α-GeTe (R3m, no. 160); r²SCAN; heat of formation -0.03 eV per atom; vs observed: formation enthalpy = -7.8 kcal/mol (298 K)